{"compound": "kyanite-type Al2GeO5", "method": "HSE06", "theoretical minimum direct energy gap [eV]": 6.16, "theoretical band gap in the presence of spin-orbit coupling [eV]": 6.08, "ρ_calc [g cm⁻³]": 4.43, "energy relative to competing phases [meV per atom]": -17}
{"compound": "TlIn2O6H3", "space_group": "Pmn2_1", "method": "HSE06+D3", "theoretical minimum direct energy gap [eV]": 2.75, "theoretical band gap in the presence of spin-orbit coupling [eV]": 2.74, "ρ_calc [g cm⁻³]": 7.26, "energy relative to competing phases [meV per atom]": 5}
{"compound": "V4Sn3O16", "space_group": "P-1", "method": "HSE06", "theoretical minimum direct energy gap [eV]": 4.03, "theoretical band gap in the presence of spin-orbit coupling [eV]": 4.02}
{"compound": "ZrIn4S8", "space_group": "R3m", "method": "HSE06", "theoretical minimum direct energy gap [eV]": 1.96}
{"compound": "BiI3O9", "space_group": "P2_1/c", "method": "HSE06", "theoretical minimum direct energy gap [eV]": 4.25, "theoretical band gap in the presence of spin-orbit coupling [eV]": 3.90}
{"compound": "NaMnGe2O6", "space_group": "C2/c", "method": "HSE06", "theoretical minimum direct energy gap [eV]": 2.78, "ρ_calc [g cm⁻³]": 4.52}
{"compound": "Mo3W4Se24S14", "space_group": "P3", "method": "HSE06+D3", "theoretical minimum direct energy gap [eV]": 1.76, "theoretical band gap in the presence of spin-orbit coupling [eV]": 1.68, "ρ_calc [g cm⁻³]": 4.86, "energy relative to competing phases [meV per atom]": 87}
{"compound": "Al4ThC4", "space_group": "I4/m", "method": "r²SCAN", "theoretical minimum direct energy gap [eV]": 0.57}
{"compound": "Ti2CeO6", "space_group": "C2/m", "method": "HSE06", "theoretical minimum direct energy gap [eV]": 3.84, "observed": "band gap = 2.7 eV"}
{"compound": "ScRbTe2O8", "space_group": "P2/c", "method": "HSE06", "theoretical minimum direct energy gap [eV]": 3.27}
{"compound": "Mg2AsN3", "space_group": "Cc", "method": "HSE06", "theoretical minimum direct energy gap [eV]": 3.88, "theoretical band gap in the presence of spin-orbit coupling [eV]": 3.85, "ρ_calc [g cm⁻³]": 3.83, "energy relative to competing phases [meV per atom]": 58}
{"compound": "Ge3Te2Se", "space_group": "P-3m1", "method": "HSE06", "theoretical minimum direct energy gap [eV]": 0.42}
{"compound": "HfTiO4", "space_group": "P2/c", "method": "HSEsol", "theoretical minimum direct energy gap [eV]": 5.14, "ρ_calc [g cm⁻³]": 7.89, "energy relative to competing phases [meV per atom]": 13, "observed": "HfTiO4 (Pbcn): density = 7.21 g/cm³"}
{"compound": "ZnO", "space_group": "F-43m", "method": "HSE06", "theoretical minimum direct energy gap [eV]": 2.40, "observed": "band gap = 3.27 eV (zinc blende)"}
{"compound": "Ba2Mg2Zn2B3As4N3", "space_group": "P-1", "method": "HSE06", "theoretical minimum direct energy gap [eV]": 0.97, "theoretical band gap in the presence of spin-orbit coupling [eV]": 0.86}
{"compound": "Al2Ge2O7", "space_group": "P-1", "method": "HSE06", "theoretical minimum direct energy gap [eV]": 5.35}
{"compound": "orthorhombic BiSbSe3", "space_group": "Pnma", "method": "HSE06", "theoretical minimum direct energy gap [eV]": 1.45, "theoretical band gap in the presence of spin-orbit coupling [eV]": 1.00}
{"compound": "La2O2(CO3) (lanthanum dioxide carbonate)", "space_group": "C2/c", "method": "HSE06", "theoretical minimum direct energy gap [eV]": 5.48}
{"compound": "Mo3CaSe4", "space_group": "P-1", "method": "HSE06", "theoretical minimum direct energy gap [eV]": 1.78, "theoretical band gap in the presence of spin-orbit coupling [eV]": 1.69}
{"compound": "ZnGeP2 (zinc germanium diphosphide)", "space_group": "P-4m2", "method": "r2SCAN+rVV10", "theoretical minimum direct energy gap [eV]": 0.63, "observed": "ZnGeP2 (phase not stated): smallest direct gap = 2.46 eV (120 K, thermoreflectance)"}
{"compound": "Rb3Y4Cu6O4I13", "space_group": "Pmma", "method": "HSE06", "theoretical minimum direct energy gap [eV]": 3.41, "theoretical band gap in the presence of spin-orbit coupling [eV]": 3.23}
{"compound": "C4HB3N3", "space_group": "R-3m", "method": "HSE06", "theoretical minimum direct energy gap [eV]": 3.99}
{"compound": "SiS2 (silicon(IV) sulfide)", "space_group": "C2/c", "method": "HSE06", "theoretical minimum direct energy gap [eV]": 2.97}
{"compound": "GaPaO4", "space_group": "I41/a", "method": "HSE06", "theoretical minimum direct energy gap [eV]": 4.74, "theoretical band gap in the presence of spin-orbit coupling [eV]": 4.58, "ρ_calc [g cm⁻³]": 8.55, "energy relative to competing phases [meV per atom]": 0}